compound; space group; system; functional; remark; result
clean α-Al₂O₃(0001) slab; -; "C atom (in CH3Ga; bonded to 3 H and Ga) of reacted GaMe3 (split into CH3Ga (on O) and 2 × CH3 (on Al)), at a coverage of 0.73/nm²"; r2SCAN ΔSCF on r2SCAN+rVV10 geometries; "its lab check passed, but had no case like this; other products may be lower"; EB(C 1s) (adsorbate-free surface E_vac = 0, calibrated to one experimental line) 289.11 eV
Si; Fd3̄m; interstitial chlorine atom at the Frank partial dislocation bounding an extrinsic stacking fault, Burgers vector 1/3⟨111⟩, line along ⟨110⟩, fault plane (111), core structure: 5/7 ring, with every atom fourfold, one defect per 15.4 Å of line; DFT (r2SCAN); not checked against measurements; ε(+1/0) − E_VBM in the bulk 0.74 eV
bare AlN(10-10); -; etch step ClF3(g) → ClF (on 1 N) + 2 F (each on 1 Al) (ClF3 breaking its Cl-F bond), 0.93 nm² cell; rev-vdW-DF2//r2SCAN+rVV10; not checked against measurements; reaction energy from separated reactants to product -6.17 eV
a-SiN:H with 20 at.% H (Si₄₄N₆₂H₂₆ model); -; reaction Si-H + H2O → Si-OH + H2 of one molecule with one Si-H bond, at one 1.48 Å bond picked for a low product, with the attacked Si bonded to 1 H and 3 N, and the leaving H to 1 Si, with the molecule beside it, before it reacts; r2SCAN+rVV10; the glass is a bond-switching model; "Si···H separation of the attacked centre and the leaving atom 1.48 Å; distance between the attacked Si and the O of the molecule 3.72 Å; d(O_molecule–H_transferred) 0.97 Å; interatomic distance from the departing H to the transferring H 2.69 Å"
indium zinc oxide (amorphous, 2 In per 1 Zn); -; "O atom (neighbours Zn at 1.99 Å (which has 4 O), Zn at 2.00 Å (4 O), In at 2.06 Å (5 O), In at 2.12 Å (5 O); 2.47 Å from the defect) at an O vacancy holding two H (charge +1; as two H on metals; the missing O was bonded to 3 In and 1 Zn; nearest metals In at 2.2 Å, In at 2.2 Å, In at 2.5 Å, Zn at 2.6 Å and In at 3.3 Å)"; HSE06 on r2SCAN geometries; "a learned potential made the glass; the structure isn't a minimum in HSE06; this form is never the stable one in HSE06"; "isotropic hyperfine interaction constant of the ¹⁷O nucleus -25.3 MHz; ¹⁷O hyperfine principal value (smallest in magnitude) -5.8 MHz; ¹⁷O hyperfine coupling Ayy (intermediate-magnitude principal value) -6.2 MHz; principal value of A(¹⁷O) with the largest magnitude -63.9 MHz"
clean InP(110) with adsorbed ZrCl₄; -; molecular adsorption, coverage 0.68 nm⁻²; r2SCAN+rVV10; -; "shortest interfacial Cl-In bond, adsorbate Cl to substrate In 2.67 Å; shortest interfacial Zr-P bond, adsorbate Zr to substrate P 2.55 Å; maximum adsorption-induced Zr–Cl bond length change 0.207 Å"
HfWSi; Pnma; DFT-r2SCAN optimised structure, b0 < a0 < c0; hybrid DFT (HSE06); -; "G/A (ballistic) across (001) 0.344 ×10¹⁵ S/m²; G/A (ballistic) across (100) 0.392 ×10¹⁵ S/m²; G/A (ballistic) across (010) 0.283 ×10¹⁵ S/m²; G/A (ballistic) across (110) 0.302 ×10¹⁵ S/m²; G/A (ballistic) across (101) 0.368 ×10¹⁵ S/m²; G/A (ballistic) across (011) 0.285 ×10¹⁵ S/m²"
oxidation of the Si–Ge linkage in the SiGe model compound SiF₃–GeH₃ with AcOOH in H2O; -; microsolvated by 3 additional H2O, etchant at 1 M, multistep oxidative route, not the lowest identified; ωB97M-V/C-PCM//B3LYP-D4; "this method missed its lab check; ωB97M-V's barriers for Ge and SiGe are far above those from measured etch rates"; Gibbs energy of activation at 25 °C taken as the largest increase from the reactants or any preceding minimum 65.6 kJ/mol
a-InGaZnO₄ at a low density of 5.24 g/cm³; -; "Zn atom (bonded to 3 O; 3.28 Å from the defect) at an O vacancy holding one H (charge -1; as H on metal; the missing O was bonded to 2 Ga and 1 Zn; nearest metals Ga at 2.0 Å, Ga at 2.2 Å, In at 2.6 Å, Zn at 2.6 Å and Ga at 3.3 Å)"; DFT (r2SCAN); "such values missed their lab check; a learned potential made the glass; it may ionize in a larger cell; metals trap two of the electrons, and in HSE06 such forms are almost never as stable as charge +1"; "electric quadrupole interaction constant C_Q(⁶⁷Zn) 50.9 MHz; quadrupolar asymmetry parameter ηQ 0.44"
gas-phase reaction W(OtBu)6 + H2O → W(OH)(OtBu)5 + tBuOH; -; -; ωB97M-V//PBE0-D3(BJ); "not checked against measurements; the barrier from the reactants' complex may be much higher"; "ΔH‡ (298 K), one step, relative to separated reactants 149.9 kJ/mol; one-step Gibbs free energy barrier at 298 K and 1 bar relative to the separated reactants 207 kJ/mol; one-step Gibbs free energy barrier at 500 K and 1 bar relative to the separated reactants 245 kJ/mol; one-step Gibbs free energy barrier at 700 K and 1 bar relative to the separated reactants 281 kJ/mol"
a shorted capacitor of wurtzite AlN (0001) between Nb(110) electrodes; -; 8 cation planes thick, bcc Nb strained to fit the film, abrupt single-domain model; r2SCAN+rVV10; the same calculation in HSE06 missed its lab check; "electron Schottky barrier height with polarization pointing away from the interface 2.18 eV; n-type Schottky barrier with polarisation pointing towards the interface 2.74 eV; p-type SBH (polarization away from the interface) 2.76 eV; hole barrier height for polarization directed toward the interface 2.20 eV"
amorphous phase of In-Ga-Zn-O with 3:1:2 cation stoichiometry; -; "Ga atom (bonded to 4 O; 3.26 Å from the defect) at interstitial H (charge -1; as H on metal; nearest metals Zn at 1.8 Å, In at 1.9 Å, In at 2.8 Å, Zn at 3.1 Å and Ga at 3.3 Å)"; LAK on r2SCAN geometries; "such values missed their lab check; a learned potential made the glass; usually not the lowest form at this charge; the sign means little, as η is near 1"; ⁷¹Ga quadrupole coupling constant (C_Q) 13.9 MHz